Simulation summary

* rhombohedral BaTiO₃ (space group R3m), Naᵢ: DFT (r2SCAN) Bader charge of the Na atom (defect charge +1) 0.81 e